formula & symmetry & theory & calculated direct gap E$_g$,dir [eV] \\
\hline
trigonal Na$_3$Cl$_2$I & P$\bar{3}$m1 & HSE06@PBE & 3.844 \\